Simulation summary

orthorhombic PtNiGeSi(010) surface (space group Pmc2₁, No. 26), 11.8 Å slab by MACE-MPA-0 (machine-learned potential) => surface formation energy 1.46 J/m2